Crystal	Space group	System	Method	Result
ordered Mg<sub>0.5</sub>Hg<sub>0.5</sub>S	No. 156	-	MS-PBEl	energy of formation -0.78 eV per atom
Cd<sub>2</sub>Zn<sub>2</sub>S<sub>3</sub>Te	No. 160	under biaxial strain of -1% in the (0001) plane	Stillinger-Weber (force field)	lowest optical phonon at the zone centre (negative if imaginary) 48.44 cm⁻¹
NbFe<sub>4</sub>Au	No. 216	-	HISS	net moment 1.66 μB per atom
NiAu<sub>4</sub>Ag	No. 123	sheared by +3% between the [100] and [001] axes	DFT-PBEsol	density of states within about 0.2 eV of the Fermi level 0.465 states/eV per atom; energy relative to the unstrained cell 2.457 meV/atom; shear stress 1.678 GPa